Crystal & System & Method & Remark & Result \\
\hline
non-crystalline InGaZnO$_{4}$ & O atom (bonded to 1 In and 2 Ga; to 1 In, 2 Ga and 1 Zn without the defect; 2.85 Å from the defect) at an O vacancy holding one H (charge -1; as H on metal; the missing O was bonded to 1 In, 1 Ga and 2 Zn; nearest metals Ga at 2.0 Å, In at 2.1 Å, Zn at 2.3 Å, Zn at 2.4 Å and In at 3.6 Å) & LAK on r2SCAN geometries & such values missed their lab check; a learned potential made the glass; it may ionize in a larger cell; metals trap two of the electrons, and in HSE06 such forms are almost never as stable as charge +1 & quadrupole coupling C_Q of ¹⁷O 4.90 MHz \\
amorphous In-Ga-Zn oxide (In:Ga:Zn = 2:1:1) & O atom (bonded to 3 In and 1 Zn; 3.66 Å from the defect) at interstitial H (charge +1; as a hydroxyl; nearest metals In at 2.6 Å, Ga at 2.6 Å, In at 2.7 Å, Ga at 2.8 Å and In at 2.8 Å) & LAK on r2SCAN geometries & such values missed their lab check; a learned potential made the glass & quadrupole coupling C_Q of ¹⁷O 2.01 MHz \\
amorphous phase of In-Ga-Zn-O with 1:3:2 cation stoichiometry & O atom (bonded to 2 In and 1 Ga; 3.38 Å from the defect) at interstitial H (charge +1; as a hydroxyl; nearest metals Ga at 2.5 Å, Ga at 2.6 Å, In at 2.9 Å, In at 3.3 Å and Zn at 3.5 Å) & DFT (r2SCAN) & such values missed their lab check; a learned potential made the glass & quadrupole coupling C_Q of ¹⁷O 4.87 MHz; field-gradient asymmetry η 0.20 \\
amorphous In-Ga-Zn oxide (In:Ga:Zn = 2:2:1) & O atom (bonded to 2 Ga and 1 Zn; 2.82 Å from the defect) at interstitial H (charge +1; as a hydroxyl; nearest metals Zn at 2.4 Å, Zn at 2.6 Å, In at 2.7 Å, In at 2.7 Å and In at 2.8 Å) & HSE06 on r2SCAN geometries & such values missed their lab check; a learned potential made the glass & quadrupole coupling C_Q of ¹⁷O 5.95 MHz \\
amorphous phase of In-Ga-Zn-O with 3:1:2 cation stoichiometry & O atom (bonded to 1 In, 1 Ga and 1 Zn; 3.82 Å from the defect) at an O vacancy (charge +2; the missing O was bonded to 3 In and 1 Ga; nearest metals Ga at 2.2 Å, In at 2.3 Å, In at 2.4 Å, In at 2.5 Å and Zn at 3.2 Å) & LAK on r2SCAN geometries & such values missed their lab check; a learned potential made the glass & quadrupole coupling C_Q of ¹⁷O 3.70 MHz \\
amorphous In-Ga-Zn oxide (In:Ga:Zn = 3:1:1) & O atom (bonded to 2 In and 1 Ga; 1.94 Å from the defect) at interstitial H (charge -1; as a hydroxyl; nearest metals In at 2.7 Å, In at 2.7 Å, In at 2.9 Å, In at 3.0 Å and Ga at 3.0 Å) & LAK on r2SCAN geometries & such values missed their lab check; a learned potential made the glass; metals trap two of the electrons, and in HSE06 such forms are almost never as stable as charge +1; the sign means little, as η is near 1 & quadrupole coupling C_Q of ¹⁷O -2.87 MHz \\
amorphous In-Ga-Zn oxide (In:Ga:Zn = 2:1:3) & O atom (bonded to 1 In, 1 Ga and 2 Zn at 1.90 to 2.38 Å), defect-free, quenched sample 2 & HSE06 on r2SCAN geometries & such values missed their lab check; a learned potential made the glass & quadrupole coupling C_Q of ¹⁷O -3.01 MHz \\
amorphous In-Zn oxide (In:Zn = 5:1) & O atom (bonded to 4 In; 2.89 Å from the defect) at interstitial H (charge +1; as a hydroxyl; nearest metals In at 2.5 Å, In at 2.6 Å, In at 2.7 Å, In at 2.9 Å and In at 3.0 Å) & DFT (r2SCAN) & such values missed their lab check; a learned potential made the glass & quadrupole coupling C_Q of ¹⁷O 3.28 MHz; field-gradient asymmetry η 0.57 \\
amorphous phase of In-Ga-Zn-O with 5:1:6 cation stoichiometry & O atom (neighbours In at 2.02 Å (which has 5 O), In at 2.19 Å (6 O), In at 2.20 Å (7 O); 2.93 Å from the defect) at an O vacancy (charge +2; the missing O was bonded to 1 In and 3 Zn; nearest metals Zn at 1.8 Å, Zn at 2.4 Å, Zn at 2.5 Å, Zn at 2.9 Å and In at 3.2 Å) & DFT (r2SCAN) & such values missed their lab check; a learned potential made the glass & quadrupole coupling C_Q of ¹⁷O 5.67 MHz; field-gradient asymmetry η 0.55 \\
amorphous phase of In-Ga-Zn-O with 10:1:1 cation stoichiometry & O atom (bonded to 2 In, 1 Ga and 1 Zn; 3.67 Å from the defect) at interstitial H (charge +1; as a hydroxyl; nearest metals Zn at 2.2 Å, In at 2.6 Å, In at 2.7 Å, In at 2.8 Å and In at 2.9 Å) & LAK on r2SCAN geometries & such values missed their lab check; a learned potential made the glass & quadrupole coupling C_Q of ¹⁷O -2.69 MHz \\
amorphous ternary oxide containing indium and zinc in a mole ratio of 1 to 3 & O atom (bonded to 1 In and 3 Zn; 2.72 Å from the defect) at interstitial H (charge -1; as a hydroxyl; nearest metals Zn at 2.4 Å, Zn at 2.5 Å, Zn at 2.6 Å, Zn at 2.6 Å and Zn at 2.7 Å) & HSE06 on r2SCAN geometries & such values missed their lab check; a learned potential made the glass; it may ionize in a larger cell; metals trap two of the electrons, and in HSE06 such forms are almost never as stable as charge +1 & quadrupole coupling C_Q of ¹⁷O -2.53 MHz \\
amorphous ternary oxide containing indium and gallium in a mole ratio of 1 to 2 & O atom (bonded to 2 In and 1 Ga at 1.92 to 2.14 Å), pristine, quenched model 2 & LAK on r2SCAN geometries & such values missed their lab check; a learned potential made the glass & quadrupole coupling C_Q of ¹⁷O 5.17 MHz \\
amorphous phase of In-Ga-Zn-O with 3:2:1 cation stoichiometry & O atom (bonded to 3 In; 3.07 Å from the defect) at interstitial H (charge -1; as a hydroxyl; nearest metals Ga at 2.4 Å, In at 2.8 Å, In at 2.9 Å, In at 3.1 Å and Ga at 3.1 Å) & LAK on r2SCAN geometries & such values missed their lab check; a learned potential made the glass; metals trap two of the electrons, and in HSE06 such forms are almost never as stable as charge +1; includes a lasting rearrangement of the glass & quadrupole coupling C_Q of ¹⁷O 5.59 MHz \\
amorphous ternary oxide containing indium and gallium in a mole ratio of 1 to 1 & O atom (bonded to 3 In; 3.37 Å from the defect) at an O vacancy holding two H (charge +2; as one H on metal and a hydroxyl; the missing O was bonded to 2 In and 1 Ga; nearest metals Ga at 1.9 Å, In at 2.3 Å, In at 2.3 Å, Ga at 3.6 Å and In at 3.7 Å) & DFT (r2SCAN) & such values missed their lab check; a learned potential made the glass & quadrupole coupling C_Q of ¹⁷O 5.48 MHz; field-gradient asymmetry η 0.38 \\
amorphous phase of In-Ga-Zn-O with 4:1:1 cation stoichiometry & O atom (bonded to 3 In and 1 Zn; 2.88 Å from the defect) at an O vacancy holding two H (charge 0; as two H on metals; the missing O was bonded to 3 In and 1 Zn; nearest metals In at 2.1 Å, In at 2.1 Å, In at 2.1 Å, In at 3.3 Å and In at 3.8 Å) & DFT (r2SCAN) & such values missed their lab check; a learned potential made the glass; includes a lasting rearrangement of the glass & quadrupole coupling C_Q of ¹⁷O 4.80 MHz; field-gradient asymmetry η 0.74 \\
non-crystalline Ga$_{2}$O$_{3}$ & O atom (bonded to 3 Ga; 3.63 Å from the defect) at interstitial H (charge -1; as a hydroxyl; nearest metals Ga at 2.2 Å, Ga at 2.7 Å, Ga at 3.0 Å, Ga at 3.2 Å and Ga at 3.3 Å) & DFT (r2SCAN) & such values missed their lab check; a learned potential made the glass; metals trap two of the electrons, and in HSE06 such forms are almost never as stable as charge +1; includes a lasting rearrangement of the glass & quadrupole coupling C_Q of ¹⁷O 3.19 MHz; field-gradient asymmetry η 0.31 \\